* Al₂AsCa₄Ge₂P (Pm), using the Sr₄Al₂Ge₂AsP cell parameters: r²SCANh (remark: doubtful) extinction coefficient at 589 nm 1.016
* As₄S₃Se₂ (C2/c): LDA (remark: doubtful) extinction coefficient at 589 nm 1.379
* AlIn₄P₄Sb (Imm2), at a pressure of 4 GPa: HSE06 (remark: doubtful) extinction coefficient at 589 nm 0.182, refractive index at 193 nm 1.578
* CdPb₃Se₄ (Amm2), at a pressure of 1 GPa: evGW0@PBEsol (remark: doubtful) extinction coefficient at 589 nm 1.428
* Cr (Im-3m), +1% biaxial strain in the (001) plane: r2SCAN (remark: doubtful: two programs disagree under PBEsol) extinction coefficient at 589 nm 4.167, extinction coefficient at 193 nm 2.329
* CaCu2GeS4 (I-42m): HSE06 (remark: doubtful: two programs disagree under PBEsol) extinction coefficient at 589 nm 0.000
* magnesium orthogermanate (Mg₂GeO₄) (C2/m), using the Mg₂SnO₄ cell parameters: mTASK extinction coefficient at 589 nm 0.000
* BIT (Bi₄Ti₃O₁₂) (I4/mmm), at a pressure of 5 GPa: HSE06 extinction coefficient at 589 nm 0.000
* CdHg₃MgSe₅ (Imm2), at a pressure of 4.5 GPa: PBEsol (remark: doubtful) extinction coefficient at 589 nm 0.772, refractive index at 193 nm 2.179
* MoO₁₂W₃ (I4mm), -2.4% uniaxial strain parallel to [100]: TASK (remark: doubtful) extinction coefficient at 589 nm 0.099
* AlGaTa₄ (Cmmm): r2SCAN (remark: doubtful: two programs disagree under PBEsol) extinction coefficient at 589 nm 3.019
* Ti4Co3IrAs4 (P-43m): HSE06 (remark: doubtful: two programs disagree under PBEsol) extinction coefficient at 589 nm 0.014
* Mg₂Pb₂S₂SeTe (Pm): r2SCAN (remark: doubtful: two programs disagree under PBEsol) extinction coefficient at 589 nm 0.025
* Cd₂SSn₂Te₃ (P4mm): r2SCAN (remark: doubtful) extinction coefficient at 589 nm 2.104
* Hg₂S₂SeZn (I4mm): r2SCAN (remark: doubtful: two programs disagree under PBEsol) extinction coefficient at 589 nm 0.693
* InGa3PSb3 (Amm2), +3% biaxial strain in the (100) plane, other dimensions held: r2SCAN (remark: doubtful) extinction coefficient at 589 nm 1.422
* Lu₃Sb₄Sc (Pm3̄m): r²SCAN+rVV10 (remark: doubtful) extinction coefficient at 589 nm 1.749
* CdLi₄N₂ (C2/m), under biaxial strain of -2.4% in the (0001) plane: PBEsol (remark: doubtful) extinction coefficient at 589 nm 0.735
* lead monosulfide (PbS) (Cmcm): mBEEF (remark: doubtful) extinction coefficient at 589 nm 0.564
* AsS₃Sn (C2/m): B3PW91 (remark: doubtful) extinction coefficient at 589 nm 0.000, refractive index at 193 nm 1.752
* lutetium sesquisulfide (Lu₂S₃) (Pnma): HSE06+D3(BJ) (remark: doubtful) extinction coefficient at 589 nm 0.060
* AgS₃SnTl (Cmcm), under biaxial strain of +0.8% in the (001) plane: r2SCAN (remark: doubtful) extinction coefficient at 589 nm 0.587
* Au₃Lu₂Y (P4/mmm): OFR2 (remark: doubtful) extinction coefficient at 589 nm 2.365
* GaPbV₄ (P4/mmm): PBEsol (remark: doubtful: two programs disagree under PBEsol) extinction coefficient at 589 nm 2.716
* CoSiTi (Pnma), +2% uniaxial strain parallel to [100]: PBEsol (remark: doubtful: two programs disagree under PBEsol) extinction coefficient at 589 nm 3.527
* AgHf₃Mn₂ (P4/mmm), at a pressure of 15 GPa: PBEsol (remark: doubtful: two programs disagree under PBEsol) extinction coefficient at 589 nm 3.262, refractive index at 193 nm 1.674, extinction coefficient at 193 nm 2.509
* CdHgSe₈Si₂Tl₄ (P4̄2m), using the Tl₄CdHgSi₂Te₈ cell parameters: GW (G0W0@r²SCAN) (remark: doubtful) extinction coefficient at 589 nm 0.111
* InN₂Ti₆Tl (P4/mmm): PBEsol (remark: doubtful: two programs disagree under PBEsol) extinction coefficient at 589 nm 3.024
* B₃CHf₄ (Pm3̄m): r2SCAN (remark: doubtful: two programs disagree under PBEsol) extinction coefficient at 589 nm 2.756
* Hg3GeS2Se2 (Cmmm): PBEsol (remark: doubtful: two programs disagree under PBEsol) extinction coefficient at 589 nm 2.102
* CaReF6 (R-3), -2.4% uniaxial strain along [0001]: PBEsol extinction coefficient at 589 nm 0.000
* Zr4Ru (R-3m): r2SCAN (remark: doubtful: two programs disagree under PBEsol) extinction coefficient at 589 nm 3.305